DFT results

## amorphous Si4O5N2, reaction Si-O + HCl → Si-Cl + H-O of one molecule with one Si-O bond, at one 1.64 Å bond picked as typical, with the attacked Si bonded to 3 O and 1 N, and the leaving O to 2 Si at an angle of 117° to the bond, before the molecule comes
r2SCAN+rVV10 results
remark: a learned potential made the glass
partial charge of the attacked silicon from Bader analysis: 3.22 e
atoms-in-molecules (AIM) net charge of the leaving oxygen: -1.64 e

## initially bare amorphous HfO2, then modified (O replaced by 2 Cl: 2.5 per nm²), recoil ejection of HfCl from the surface, kick along the outward normal to the group HfCl as a whole with ligands that it shared with its neighbours, which has 3 Hf-O, 3 Hf-Cl and 1 Cl-Hf bonds to the surface and whose Hf lies 3.63 Å below the highest atom, 1.19 nm² cell at 0 K, one trajectory after a recoil of 19.79 eV, the departing fragment being the kicked atoms with any ligands that hung on them, less any that have broken away
r2SCAN molecular dynamics results
remark: may be off, as the trajectory didn't conserve energy well; a learned potential made the glass
F_max, restoring force on the departing fragment: 7.88 eV/Å
Δz at F_max for the departing fragment: 0.84 angstrom